First-principles data

Q: What does HSE06 give for an O vacancy with 2 N in place of 2 O beside it near the interface of amorphous SiO2 on amorphous InGaZnO4 (model 2) (1.3 Å into the amorphous InGaZnO4 from interface 2) (remark: one site in one model; a metastable level; the glass itself may hold the carrier; a nearby site is lower; a lower state of another sort isn't counted; the defect moves or rebonds away from this site; includes a wider rearrangement of the stack; an unsure charge correction; this method missed its lab check)?
A: The (+3/+2) charge transition level above the VBM of amorphous InGaZnO$_{4}$ is 1.89 eV.